compound & system & method & remark & result \\
\hline
Ta–O bond cleavage in TaO(OH)2-OTaO(OH)2 (a cluster model of Ta2O5) by HF in aqueous solution & 3 additional explicit waters, etchant concentration 1 mol/L, via initial coordination of the entering group to the metal & r2SCAN-D4/SMD//B3LYP-D4 & this method missed its lab check; includes the metal's uptake of water; the metal may hold too few waters; forms with a further bridge, which can be much lower, were left out & Gibbs free energy of association of the separated reactants into the reactant complex at 25 °C -46.3 kJ mol⁻¹; Gibbs free energy of the first transition state (Ta-F bond formation) relative to the separated reactants at 25 °C -27.4 kJ mol⁻¹; Gibbs free energy of the first intermediate (bond intact, new non-water ligand on the metal) relative to the separated reactants at 25 °C -127.3 kJ mol⁻¹; ΔG‡ of TS2 (2 H transfers) measured from the separated reactants at 25 °C -62.4 kJ mol⁻¹; second-intermediate free energy referenced to the free reactants (bond not yet broken, entering group other than water bonded to the metal, 25 °C) -98.7 kJ mol⁻¹; Gibbs free energy of TS3 (Ta-O bond cleavage) relative to the separated reactants at 25 °C -35.0 kJ mol⁻¹ \\
oxidation of the SiGe model compound Ge(SiH3)2F–H at the Ge–H bond with HO2⁻ in aqueous solution & stepwise oxidative pathway, 1 M etchant, 3 added explicit waters & ωB97M-V/C-PCM//B3LYP-D4 & this method missed its lab check & Gibbs free energy of association of the separated reactants into the reactant complex at 25 °C 8.7 kJ mol⁻¹; ΔG(INT) vs. separated reactants (adduct, 25 °C) -25.3 kJ mol⁻¹; Gibbs energy ΔG of the post-reactive complex relative to the reactants at infinite separation (25 °C) -383.3 kJ mol⁻¹ \\